Calculated properties

When In6BAs7 (R3m) is calculated with PET-MAD-S 1.6+D3(BJ) (machine-learned potential), the frequency of the lowest Γ-point optical mode (negative values denote imaginary frequencies) is 25.45 1/cm.
When MnP-type PdSn (-2% (100) biaxial strain) is calculated with DFT (r2SCAN) (remark: doubtful), the ΔE vs. the undeformed cell is 5.110 meV per atom.